Calculated properties

Q: What does HSE give for the Te–vacancy pair (Te_Si–V_Si) in silicon (charge +1, spin 1/2, about Cs symmetry, nucleus: Si with 4 Si at 2.35 to 2.36 Å, 5.91 Å from the atom with the most spin, mean of 2 alike) (remark: the isotropic part lacks core polarization)?
A: The ²⁹Si Fermi contact term is -10.9 MHz and the anisotropic HF interaction constant b for ²⁹Si (defined by A∥ = a + 2b) is -1.98 MHz.